crystal  space group  functional  CBM effective mass [m_0]
BSbO4  I4_1/amd, No. 141  r2SCAN+D3(BJ)  0.30
CdZnSiO4  Imma, No. 74  GGA-PBEsol  0.25